{"compound": "β-Si3N4(0001) with 6.0 F and 6.0 NH per nm²", "system": "surface N atom (bonded to 3 Si; 1.1 Å below the surface's top heavy atom; one of 3 alike)", "method": "r2SCAN on r2SCAN+rVV10 geometries", "Bader atomic charge q(N) in the electronic ground state [e]": -2.31, "final-state Bader charge of N, including the core-hole charge [e]": -1.71}